| Crystal | Symmetry | Case | Theory | Remark | Result |
|---|---|---|---|---|---|
| lithium copper scandium selenide LiCuSc$_{2}$Se$_{4}$ | P2$_{1}$/m | (10-1) surface | DFT (r2SCAN) | - | ionization potential 4.68 eV |
| hafnium tantalum gold nitride HfTaAuN | P-3m1 | - | DFT (r2SCAN) | - | bulk modulus 202 GPa |
| lanthanum gadolinium uranium oxide LaGdUO$_{6}$ | C2/m | - | DFT (r2SCAN) | - | energy of formation -3.66 eV per atom |
| calcium bismuth oxide CaBi$_{2}$O$_{4}$ | C2/m | neutral Bi vacancy | r²SCAN+rVV10 | - | change of the net moment by a vacancy 1 μB |
| indium niobium molybdenum oxide InNb$_{2}$MoO$_{6}$ | Amm2 | - | DFT (r2SCAN) | - | volume 15.2 Å³ per atom |
| tin niobium sulfide SnNbS$_{2}$ | R-3m | (0001) surface | r²SCAN+rVV10 | - | surface energy 0.24 J/m² |
| Na$_{3}$BO$_{3}$ (sodium orthoborate) | P6$_{3}$/m | - | DFT (r2SCAN) | - | density 2.51 g/cm³; energy above competing phases 30 meV/atom; cohesive energy 4.68 eV/atom |
| CdIn$_{2}$P$_{4}$Si | I-4 | - | hybrid DFT (HSE06) | - | calculated least direct gap 1.70 eV; calculated band gap with spin-orbit coupling 1.67 eV; density 4.39 g/cm³; energy above competing phases 25 meV/atom |
| actinium cadmium arsenide Ac$_{2}$CdAs$_{4}$ | P2$_{1}$ | - | DFT (r2SCAN) | - | calculated band gap 0.00 eV |
| Hf2Zr6N | P-3m1 | (0001) surface | DFT (r2SCAN) | - | surface energy 2.02 J/m² |
| tantalum nitride Ta$_{20}$N$_{19}$ | R-3m | - | DFT (r2SCAN) | - | density 15.09 g/cm³; energy above competing phases 41 meV/atom; cohesive energy 7.71 eV/atom; states at Fermi level 0.05 per eV per atom |
| GeMn$_{4}$Sb | P4mm | - | DFT (r2SCAN) | - | calculated band gap 0.00 eV |
| AgMg8Cd7Te16 | P1 | (3-10) surface | DFT (r2SCAN) | - | surface energy 0.29 J/m² |
| BaEuO2 | R-3m | (10-14) surface | RPBE | - | adsorption energy of O by RPBE 2.16 eV; adsorption energy of CO by RPBE -0.46 eV; adsorption energy of O less that of CO by RPBE 2.61 eV |
| Ti3SiN2 | P63/mmc | (10-12) surface | DFT (r2SCAN) | - | surface energy 2.02 J/m² |
| CoMnO4 | C2/c | - | r²SCAN+U | - | calculated least direct gap 1.68 eV |
| molybdenum chromium germanide Mo$_{4}$CrGe$_{3}$ | I4/mcm | - | DFT (r2SCAN) | - | volume 14.7 Å³ per atom |
| Au (gold) | P4$_{1}$32 | - | DFT (r2SCAN) | - | energy of formation 0.07 eV per atom |
| yttrium bismuth oxide Y$_{3}$Bi$_{5}$O$_{12}$ | I-43m | - | DFT (r2SCAN) | - | shear modulus 42 GPa; Young's modulus 105 GPa |
| Hf$_{2}$Mo$_{2}$O$_{12}$Si | Pbcn | - | DFT (r2SCAN) | - | bulk modulus 46 GPa |
| cerium nickel oxide Ce$_{7}$Ni$_{2}$O$_{16}$ | Cmmm | - | r²SCAN+U | - | density 6.94 g/cm³; energy above competing phases 111 meV/atom |
| As$_{4}$Cu$_{11}$MnS$_{13}$ | I-4 | - | DFT (r2SCAN) | - | largest atomic moment 4.10 μB; magnetisation 0.09 T; size of the spin polarisation at Fermi level 63 %; lead of parallel spins over the best other order 8 meV per magnetic atom |
| Ca$_{23}$O$_{32}$RbTaZr$_{3}$ | Amm2 | - | DFT (r2SCAN) | - | energy of formation -3.25 eV per atom |
| (331) Heusler MgNi$_{2}$Sb surface | - | spin-unpolarized | DFT (r2SCAN) | perhaps lowered by a distortion | surface energy 0.87 J/m² |